HSE06 on r2SCAN geometries predicts that an O atom (bonded to 2 Ga and 1 Zn; 2.66 Å from the defect) at interstitial H (charge -1; as H on metal; nearest metals Ga at 1.7 Å, Zn at 1.8 Å, Zn at 2.1 Å, Zn at 3.3 Å and Ga at 3.7 Å) in a-InGaZnO₄ at a low density of 5.53 g/cm³ (remark: such values missed their lab check; a learned potential made the glass; usually not the lowest form at this charge; includes a lasting rearrangement of the glass) has a quadrupole coupling C_Q of ¹⁷O of 6.04 MHz.